DFT results

PET-OMat-S (machine-learned potential) run on ZrTiO4 (I-4m2), ε_biax = +1% in the (001) plane finished: E_strain = 2.123 meV atom⁻¹, ⟨σ∥⟩ (tension positive) = 2.575 GPa
r²SCAN run on LiNbO3-type MgTiO3 (R3c) finished: theoretical density = 3.916 g/cm3, mean NN distance = 1.888 Å, cell parameter a = 5.069 Å, c-axis length = 13.74 Å, mean distance d_avg of the 6 nearest atoms from the Ti site = 1.995 Å; vs experimental value: a = 5.077, c = 13.716 Å (LiNbO3-type, quenched from 21 GPa and 1600 °C, measured at ambient pressure, powder X-ray diffraction); MgTiO3 (geikielite, rhombohedral, R-3): density 3.896 g/cm³ (X-ray)
r²SCAN run on InSc2BN4 (Cm), (010) plane strained biaxially by +1.5%, remaining dimensions unchanged finished: me* = 0.20 m_e
r²SCAN run on Hf3ZrTiN5 (Imm2), ε_biax = -0.75% in the (001) plane finished: calculated electronic band gap = 0.00 eV